Computed values

According to the study of doping limits (r2SCAN+rVV10, against HSE06's band edges), SrAg<sub>2</sub>SiS<sub>4</sub> (space group I-42m, #121) has a p-type pinning level E<sub>pin</sub> − E<sub>VBM</sub> of -0.99 eV and an n-type Fermi-level limit below E<sub>C</sub> of 1.385 eV.

At the LDA level, the (10-13) surface of BaPdZn (space group P63/mmc) shows a surface energy of 0.77 J m-2.

According to HSE06, In<sub>2</sub>TeO<sub>6</sub> (space group P4<sub>2</sub>/mnm, #136) has a calculated band gap E<sub>g</sub> of 2.45 eV.

According to HSE06, HfMo<sub>7</sub>S<sub>16</sub> (space group Cm, #8) has a calculated band gap E<sub>g</sub> of 0.08 eV.

At the r2SCAN+rVV10 level, Cu3Hg2In3Te8 (space group P-4) shows a formation energy of -0.29 eV atom⁻¹.

At the HSE06 level, Pb<sub>4</sub>(CO<sub>3</sub>)Cl<sub>6</sub>·H<sub>2</sub>O (space group P2<sub>1</sub>/m, #11) shows a calculated band gap E<sub>g</sub> of 4.55 eV.

At the r2SCAN level, MoCrB<sub>2</sub> (space group Amm2, #38) shows a magnetic moment of 0.00 μB per atom.

At the r2SCAN, averaged at 300 K, over all directions level, wurtzite-derived CdGeN<sub>2</sub> shows a mean hole effective mass m<sub>h</sub>* of 1.50 m_0.

According to r2SCAN, Mg<sub>4</sub>Ti<sub>2</sub>C (space group P-3m1, #164) (non-spin-polarized) has a formation energy of -0.33 eV atom⁻¹.

According to r2SCAN, Gd3GaO (space group Pm-3m) has a ρ of 8.61 g/cm³, a decomposition energy (negative if stable) of 55 meV/atom, an atomization energy per atom of 5.03 eV atom⁻¹ and a D(E<sub>F</sub>) of 0.41 per eV per atom.

According to r2SCAN+rVV10, averaged at 300 K, CaGaO<sub>2</sub>Cl (space group C2/m, #12) has a mean hole effective mass m<sub>h</sub>* of 6.48 m_0.

According to r2SCAN, Ni<sub>5</sub>Cu<sub>7</sub> (space group Cmmm, #65) has an incompressibility of 187 GPa.

According to an optimally tuned hybrid (PBE-based, with a spin-orbit correction), ilmenite-type CuVO3 (space group R-3) has a calculated direct–fundamental bandgap difference (optimally tuned hybrid functional) of 0.04 eV.

At the r2SCAN level, LaIrCu (space group Pnma) shows a formation energy of -0.44 eV atom⁻¹.

According to r2SCAN, a (103) slab of CaAl<sub>2</sub>Ge<sub>2</sub> (space group I4/mmm, #139) has an electron work function of 3.85 eV.

According to the study of a defect (r2SCAN+rVV10, against HSE06's band edges), an Al dopant on a Sn site (Al<sub>Sn</sub>) in MgZnSn<sub>2</sub>As<sub>4</sub> (space group I-4, #82) has a defect formation energy (DFE) with E<sub>F</sub> at the center of the band gap, under defect-favoring growth conditions of 0.46 eV.

At the HSE06 level, Er<sub>2</sub>O<sub>2</sub>Se (space group P-3m1, #164) (remark: 4f levels left out) shows a calculated band gap E<sub>g</sub> of 3.13 eV.

According to r2SCAN, Pd4Se (space group P-421c) has an equilibrium crystal shape (ECS) elongation of 1, a Wulff shape flatness of 1.06, a relative area of the most exposed facet family in the Wulff construction of 22 %, a ⟨γ⟩_Wulff of 1.157 J m-2, a nanoparticle formation energy (size 5 nm) of -0.033 eV atom⁻¹ and a Wadell sphericity of the Wulff polyhedron of 0.98.

At the HSE06 level, thortveitite-type Mg<sub>2</sub>As<sub>2</sub>O<sub>7</sub> (space group C2/m, #12) shows a calculated band gap E<sub>g</sub> of 5.52 eV.

According to r2SCAN+rVV10, CsAuTe (space group Pmma, #51) has an incompressibility of 17 GPa.

According to r2SCAN+rVV10, TiTaC<sub>2</sub> (space group R-3m, #166) has an incompressibility of 303 GPa.

According to HSE06, TlNiF<sub>6</sub> (space group R-3, #148) has a calculated band gap E<sub>g</sub> of 3.39 eV.

According to r2SCAN+rVV10, W<sub>2</sub>AlSi<sub>3</sub> (space group P4mm, #99) has an incompressibility of 220 GPa.

According to r2SCAN, Rh<sub>2</sub>HfSi (space group Fm-3m, #225) has a ρ of 11.46 g/cm³, a decomposition energy (negative if stable) of 220 meV/atom, an atomization energy per atom of 6.32 eV atom⁻¹ and a D(E<sub>F</sub>) of 0.86 per eV per atom.

At the r2SCAN+rVV10 level, Ag<sub>2</sub>Ga<sub>2</sub>SeS<sub>3</sub> (space group C2, #5) shows a magnetic moment of 0.00 μB per atom.

According to r2SCAN, ZnAs (space group Pbca, #61) has a formation energy of -0.20 eV atom⁻¹.

According to r2SCAN, Fe<sub>3</sub>Pd (space group Fm-3m, #225) has a formation energy of 0.02 eV atom⁻¹.

At the r2SCAN+rVV10 level, La2BiO2 (space group I4/mmm) shows a formation energy of -2.96 eV atom⁻¹.

According to the study of doping limits (r2SCAN+rVV10, against HSE06's band edges), HgCd2Se3 (space group Cc) has an n-type Fermi-level limit below E<sub>C</sub> of -0.62 eV and a p-type pinning level E<sub>pin</sub> − E<sub>VBM</sub> of -0.06 eV.

At the r2SCAN+rVV10 level, a (51-1) slab of NaInCl<sub>4</sub> (space group C2/m, #12) shows a surface energy of 0.21 J m-2.

According to r2SCAN, TcCo<sub>2</sub>Ga<sub>8</sub> (space group Cmmm, #65) has a calculated band gap E<sub>g</sub> of 0.00 eV.

According to r2SCAN+U, Mg<sub>7</sub>PdMo<sub>16</sub>O<sub>32</sub> (space group I-42m, #121) has a formation energy of -2.14 eV atom⁻¹.